When a ferromagnetic Ni(111) slab with one S-for-Ni substitution 2.0 Å below the surface is calculated with RPBE on rescaled rev-vdW-DF2 geometries (remark: the same calculation in rev-vdW-DF2 missed its lab check on pure metals), the substitutional formation energy (S from H2S(g) − H2(g), Ni to ferromagnetic solid Ni) is 0.97 eV and the segregation energy E_seg with respect to the same type of site at a depth of 4.0 Å (negative if this site is favoured) is 0.02 eV.